Calculated properties

When BAlAsSb (P3m1) is calculated with LDA, the density of states within about 0.2 eV of the Fermi level is 0.255 states/eV per atom and the mean Fermi velocity is 5.289 10⁵ m/s.

We ran GGA-PBE on the (100) surface plane of Ni₂Cu₅ (C2/m) (12.3 Å film) and found that its density of states within about 0.2 eV of the Fermi level is 0.597 states/eV per atom.

We ran BLYP on the (001) surface plane of rock-salt titanium(IV) carbide (17.2 Å film) and found that its density of states within about 0.2 eV of the Fermi level is 0.131 states/eV per atom.

When a two-dimensional (2D) nanosheet of TaSnSe₄ (P2/m) (1 layer) is calculated with LDA, the density of states within about 0.2 eV of the Fermi level is 0.442 states/eV per atom.

When Ru₃Pt (Imm2) is calculated with LDA, the density of states within about 0.2 eV of the Fermi level is 1.092 states/eV per atom and the mean Fermi velocity is 3.850 10⁵ m/s.

When C54 TiSi2 (Fddd) is calculated with GGA-PBE, the density of states within about 0.2 eV of the Fermi level is 0.366 states/eV per atom.

We ran WC on Mn₂CuAl (Pmmm) and found that its density of states within about 0.2 eV of the Fermi level is 0.812 states/eV per atom, its mean Fermi velocity is 3.132 10⁵ m/s, its spin polarisation near the Fermi level is -30.01 % and its largest spin moment on one atom is 2.583 μB.

We ran GGA-PBE on the (110) surface plane of CoNiAl₂ (Pmm2) (8.7 Å film) and found that its density of states within about 0.2 eV of the Fermi level is 0.889 states/eV per atom.